DFT results

Q: What does HSE06 on r²SCAN geometries give for an O atom (bonded to 1 Ga and 3 Zn; 3.92 Å from the defect) at interstitial H (charge -1; as H on metal; nearest metals Ga at 1.7 Å, In at 2.3 Å, Ga at 2.5 Å, Ga at 2.6 Å and Zn at 3.1 Å) in a-InGaZnO4 (cooling rate 270 K/ps) (remark: such values missed their lab check; a learned potential made the glass; usually not the lowest form at this charge)?
A: The ¹⁷O quadrupole coupling constant (C_Q) is -2.98 MHz.

Q: What does HSE06 on r²SCAN geometries give for an O atom (bonded to 1 In and 2 Ga at 1.85 to 2.22 Å) in amorphous mixed oxide of indium, gallium and zinc in the atomic proportions 3:1:2 (defect-free, melt-quenched sample 1) (remark: such values missed their lab check; a learned potential made the glass)?
A: The ¹⁷O quadrupole coupling constant (C_Q) is 6.33 MHz.

Q: What does LAK on r²SCAN geometries give for an O atom (bonded to 1 In, 2 Ga and 1 Zn; 3.55 Å from the defect) at an O vacancy (charge +2; the missing O was bonded to 2 In and 2 Zn; nearest metals In at 2.0 Å, Zn at 2.4 Å, In at 2.7 Å, Zn at 2.8 Å and In at 3.4 Å) in amorphous mixed oxide of indium, gallium and zinc in the atomic proportions 4:1:1 (remark: such values missed their lab check; a learned potential made the glass; includes a lasting rearrangement of the glass)?
A: The ¹⁷O quadrupole coupling constant (C_Q) is 4.41 MHz.